Relaxed structures from a DFT study of the gas-phase oxygen transfer Co(CH2CHCH2)(CO)2 + N2O → CoO(CH2CHCH2)(CO)2 + N2

They can include metastable forms and fragments. Learned potentials proposed many of the starting structures.

A free molecule (5 C, 1 Co, 5 H and 3 O atoms, triplet), relaxed in ωB97X-D3(BJ):
14
pbc="F F F"
Co -0.583 0.231 0.432
C 0.324 1.159 -1.193
H -0.306 1.847 -1.76
H 1.265 1.57 -0.816
C 0.186 -0.23 -1.384
H -0.615 -0.605 -2.031
C 0.816 -1.111 -0.48
H 0.588 -2.179 -0.531
H 1.802 -0.862 -0.079
C 0.677 0.756 1.79
O 1.319 1.192 2.616
C -1.523 -1.148 1.245
O -2.114 -1.991 1.72
O -1.836 1.371 0.472

A free molecule (5 C, 1 Co, 5 H and 3 O atoms, singlet), relaxed in ωB97X-D3(BJ):
14
pbc="F F F"
Co -0.595 0.192 0.419
C 0.29 1.156 -1.198
H -0.356 1.832 -1.763
H 1.227 1.585 -0.833
C 0.178 -0.235 -1.397
H -0.627 -0.615 -2.037
C 0.814 -1.121 -0.505
H 0.596 -2.191 -0.572
H 1.797 -0.871 -0.096
C 0.675 0.799 1.737
O 1.322 1.296 2.523
C -1.446 -1.152 1.352
O -1.953 -2.002 1.905
O -1.923 1.328 0.464
